Computed values

transition-state theory on HSE06-D3(BJ)//r2SCAN+rVV10 gives H2 adsorbed on a full inhibitor layer of pivalic acid (bound by tBuCOOH + OH* → C5H9O2* + H2O; 3.6 per nm²) on a-Al2O3 with a surface OH coverage of 7.2 per nm² (in-plane cell area 1.11 nm², pressure of the gas 10 Pa) (remark: r2SCAN+rVV10 missed its lab check on layers' densities and losses; one patch of a glass that a learned potential made; the slab has a lower form) a log10(equilibrium coverage) of the molecularly adsorbed species at 250 °C, as a fraction of sites and with reactions neglected of -7.0.
transition-state theory on r2SCAN+rVV10 gives the reaction Y-O + H2O → Y-OH + H-O of one molecule with one Y-O bond in vitreous Y2Si2O7 (one typical reaction site, bond length 2.19 Å, first shell of the attacked Y: 7 O, of the leaving O: 1 Si and 2 Y at 108° and 141° to the bond) (remark: not checked against measurements; a learned potential made the glass; other bonds change too; the attacked bond doesn't fully break; no tunnelling or back reaction) a log10 of the frequency factor in s⁻¹ at 25 °C, zero-point term included of 14.1, a log10 of the frequency factor in s⁻¹ at 400 °C, zero-point term included of 13.5 and a log10 of the frequency factor in s⁻¹ at 900 °C, zero-point term included of 13.4.